Calculated properties

tetragonal TeMoO₆ in P4/mbm was studied in DFT-PBEsol, where its density equals 5.097 g/cm3, its average nearest-neighbor distance equals 1.900 Å, its unit cell dimension a equals 5.238 Å, its unit-cell edge length c equals 7.588 Å and its ⟨d⟩ from the Te site to its 5 NNs equals 1.918 Å.
rhombohedral Ni₄GaAl₇ in R3m was studied in DFT-PBEsol, where its density equals 4.599 g/cm3, its average nearest-neighbor distance equals 2.434 Å, its unit cell dimension a equals 3.976 Å, its unit-cell edge length c equals 39.04 Å and its ⟨d⟩ from the Ni site to its 8 NNs equals 2.437 Å.